Computed values

## Mo(C6H6)* → Mo* + C6H6* on the Mo(111) surface
rev-vdW-DF2 results
remark: the saddle has no imaginary mode on a rigid slab; an earlier saddle may be higher
Mo–C distance in the transition state, breaking bond: 2.78 Å
net charge on the adsorbate at the saddle point (Bader partitioning): -1.14 e
ZPE(TS) − ZPE(reactant state): -0.16 eV